First-principles data

monoclinic BiSbSe3 (space group Cm) was studied in MACE-MPA-0 (machine-learned potential), where its volume per atom equals 31.8 Å3/atom.
Within PBEsol, triclinic RbCrSnSe4 (space group P1) is found to have a net magnetization of 0.41 μB per atom.
trigonal GeBi2Sb2Te7 (space group P-3m1) was studied in LDA, where its C13 equals 30.26 GPa, its C33 equals 58.97 GPa, its C44 equals 40.64 GPa and its VRH Poisson's ratio equals 0.228.
cubic CrPt2Sn (space group Fm-3m) was studied in vdW-DF-cx (remark: not the ground state), where its DOS within ~0.2 eV of EF equals 0.609 states/eV per atom, its average vF equals 5.271 10⁵ m/s, its spin polarisation near the Fermi level equals 28.16 % and its maximum site-projected spin moment equals 3.256 Bohr magnetons.
Within HSEsol, orthorhombic Ca2Ga2O5 (space group Ima2) (uniaxially strained by -2.4% along [010]) is found to have a lowest photon energy hν with α ≥ 10 μm⁻¹ of 5.541 eV, a reflectance at 589 nm of 8.943 %, a n at 589 nm of 1.853, an optical extinction coefficient at a wavelength of 589 nm of 0.000, a n at 193 nm of 2.146 and an optical extinction coefficient at a wavelength of 193 nm of 0.261.
orthorhombic Ca2Ir2In (space group Immm) was studied in PET-OMAD-S (machine-learned potential), where its volume per atom equals 21.6 Å3/atom.
Within MGGAC, hexagonal Ti6Al3C2N (space group P6322) (-0.75% (0001) biaxial strain) is found to have a DOS within ~0.4 eV of EF of 0.389 states/eV per atom.
rhombohedral MoGaO2 (space group R-3m) was studied in r2SCAN, where its volume per atom equals 11.3 Å3/atom.